{"formula": "CrRuIrGa(110)", "sg": "F4̄3m, cubic", "case": "4.2 Å thick film", "xc": "DFT (PBEsol)", "remark": "not the ground state; doubtful", "density of states N(E) averaged over approximately EF ± 0.2 eV [states/eV per atom]": 0.994}
{"formula": "SrMgAl₄", "sg": "P6/mmm, hexagonal", "xc": "HSE06 hybrid DFT", "calculated electronic band gap [eV]": 0.00}
{"formula": "V7SiAl4C4", "sg": "C2/m", "case": "close pair", "xc": "MACE-MPA-0 (machine-learned potential)", "pair binding energy (negative = bound) [eV]": -0.134}
{"formula": "Pd₆Ag₅Bi(010)", "sg": "Cmmm, orthorhombic", "case": "12.5 Å thick film", "xc": "DFT (PBEsol)", "E_surf [J m⁻²]": 1.42}
{"formula": "Ni₅AgAu₂In₁₆", "sg": "I222, orthorhombic", "xc": "HSE06 hybrid DFT", "volume [Å³/atom]": 19.8}
{"formula": "NbMoSe₄", "sg": "C2/m, monoclinic", "case": "2D slab, 2L", "xc": "r²SCAN+D3(BJ)", "density of states N(E) averaged over approximately EF ± 0.2 eV [states/eV per atom]": 0.536}
{"formula": "CoCrAs₂", "sg": "Pmn2₁, orthorhombic", "xc": "DFT (PBEsol)", "longitudinal sound speed in the polycrystalline material [km/s]": 5.704, "vt (polycrystal) [km/s]": 3.206, "ΘD (elastic) [K]": 443.4}
{"formula": "Ti3Rh4Au", "sg": "R-3m", "case": "(10-10) surface, 5.0 Å film", "xc": "WC", "workfunction [eV]": 3.98}
{"formula": "HfTaNbC₃", "sg": "P4mm, tetragonal", "case": "neutral carbon monovacancy (V_C) (next to 1 Hf, 4 Nb and 1 Ta), 48 atoms per supercell", "xc": "MS-PBEl", "density of states N(E) averaged over approximately EF ± 0.4 eV [states/eV per atom]": 0.290}
{"formula": "YPdZnGe₂", "sg": "I4̄m2, tetragonal", "case": "silicon-for-germanium substitution (Si_Ge), 1 of 10 replaced", "xc": "r2SCAN meta-GGA", "density of states N(E) averaged over approximately EF ± 0.4 eV [states/eV per atom]": 0.206}
{"formula": "Ta₂RuPt", "sg": "I4/mmm, tetragonal", "case": "neutral platinum-on-tantalum antisite (Pt_Ta), 32 atoms per supercell", "xc": "DFT (PBEsol)", "density of states N(E) averaged over approximately EF ± 0.4 eV [states/eV per atom]": 0.690}
{"formula": "1T-HfTe₂", "case": "iodine-for-tellurium substitution (I_Te), 1 of 18 replaced", "xc": "optB88-vdW", "density of states N(E) averaged over approximately EF ± 0.4 eV [states/eV per atom]": 0.305}
{"formula": "ZrNbTe4", "sg": "C2/m", "xc": "rVV10", "density of states N(E) averaged over approximately EF ± 0.2 eV [states/eV per atom]": 0.612}
{"formula": "Sc₃Cu₄Sn₂", "sg": "P31m, trigonal", "case": "zinc-for-copper substitution (Zn_Cu) (9-fold site), 1 of 12 replaced", "xc": "r2SCAN meta-GGA", "density of states N(E) averaged over approximately EF ± 0.4 eV [states/eV per atom]": 0.515}
{"formula": "FeCoNi₄", "sg": "P3m1, trigonal", "case": "ruthenium-for-iron substitution (Ru_Fe), 11.1% Ru doping", "xc": "r2SCAN meta-GGA", "unit cell dimension a [Å]": 2.475, "cell length c [Å]": 12.27, "average distance from the dopant site to its 12 nearest neighbors [Å]": 2.532, "volume change per atom [%]": 0.474}
{"formula": "Hf3Ni2Si3Ge", "sg": "Cm", "xc": "r2SCAN meta-GGA", "calculated electronic band gap [eV]": 0.00}
{"formula": "W₂Mo(001)", "sg": "Cmcm, orthorhombic", "case": "4.5 Å thick film", "xc": "DFT (PBEsol)", "workfunction [eV]": 4.58}
{"formula": "Rb₂K₂BeAs₂", "case": "(112̄0)-cut slab, film thickness ~8 Å, plane indexed on the ordered lattice, Zn replacing the outermost Be atoms", "xc": "r2SCAN meta-GGA", "ionisation energy [eV]": 2.83}
{"formula": "BaIrGa₆", "sg": "P4/mmm, tetragonal", "case": "lanthanum-for-barium substitution (La_Ba), 1 of 4 replaced", "xc": "vdW-DF2", "density of states N(E) averaged over approximately EF ± 0.4 eV [states/eV per atom]": 0.391}
{"formula": "MnNi₂Cu", "sg": "I4/mmm, tetragonal", "xc": "DFT (PBEsol)", "density of states N(E) averaged over approximately EF ± 0.2 eV [states/eV per atom]": 0.905, "mean Fermi speed [10⁵ m/s]": 2.286, "spin polarisation of the electronic states near the Fermi level [%]": 36.94, "G_Hill [GPa]": 84.64, "polycrystalline Young's modulus (Hill) [GPa]": 220.6, "single-crystal elastic constant C11 [GPa]": 249.7}
{"formula": "Ta2NbWC3", "sg": "R3m", "case": "Cr substituting for Nb, 1 in 4", "xc": "SCAN+rVV10", "density of states N(E) averaged over approximately EF ± 0.4 eV [states/eV per atom]": 0.380, "spin polarisation of the electronic states near the Fermi level [%]": 3.94, "total magnetization of the cell [μB]": 1.853, "largest on-site spin moment [μB]": 2.360}
{"formula": "YRhPdZn(110)", "sg": "F4̄3m, cubic", "case": "4.5 Å thick film", "xc": "HLE17", "density of states N(E) averaged over approximately EF ± 0.2 eV [states/eV per atom]": 0.482}
{"formula": "BaPdAg2In4", "sg": "R-3m", "xc": "HSEsol", "calculated electronic band gap [eV]": 0.00}
{"formula": "Z-phase TaCrN", "sg": "P4/nmm, tetragonal", "xc": "MACE-MPA-0 (machine-learned potential)", "single-crystal elastic constant C44 [GPa]": 108.1, "νH": 0.301, "longitudinal sound speed in the polycrystalline material [km/s]": 5.931, "vt (polycrystal) [km/s]": 3.162, "ΘD (elastic) [K]": 470.7}
{"formula": "CsAgS₃(010)", "sg": "C2/c, monoclinic", "case": "12.9 Å thick film", "xc": "DFT (PBEsol)", "EA [eV]": 3.52}
{"formula": "NbMo₄SSe₉", "case": "neutral selenium monovacancy (V_Se) (site 2 of 5) in a sheet, vs. pure elements, 30 atoms/cell", "xc": "r2SCAN meta-GGA", "formation energy [eV]": 2.85}
{"formula": "MgCd₄S₃Se₂(112̄0)", "sg": "R3m, rhombohedral", "case": "6.3 Å thick film", "xc": "HSE06 hybrid DFT", "ionisation energy [eV]": 6.35}
{"formula": "delafossite ScCuO₂", "sg": "R3̄m, rhombohedral", "case": "tin-for-scandium substitution (Sn_Sc), 1 of 13 replaced", "xc": "MN15", "calculated E_LUMO − E_HOMO [eV]": 2.951, "total magnetization of the cell [μB]": 1, "largest on-site spin moment [μB]": 0.443}
{"formula": "Zr5Mo", "sg": "P-1", "xc": "r2SCAN meta-GGA", "volume [Å³/atom]": 21.8}
{"formula": "InSn3", "case": "(0001) film, about 11 Å thick, with Pb for the outermost In", "xc": "DFT (PBEsol)", "workfunction [eV]": 4.05}
{"formula": "ZrTaCoSi₂", "sg": "I4̄m2, tetragonal", "case": "iron-for-cobalt substitution (Fe_Co), 1 of 5 replaced", "xc": "PBEsol+DMFT", "largest persistent d-electron local moment in the paramagnet [μB]": 1.349, "maximum short-time (τ = 0) d-shell moment [μB]": 2.106}
{"formula": "HfZr3S6", "sg": "C2/m", "case": "Te substituting for S (site 2 of 2), 1 in 18", "xc": "DFT (PBEsol)", "remark": "doubtful: the cells may differ in a second way, such as a distortion that only some of them made, so their differences needn't come from the stated change", "density of states N(E) averaged over approximately EF ± 0.4 eV [states/eV per atom]": 0.356}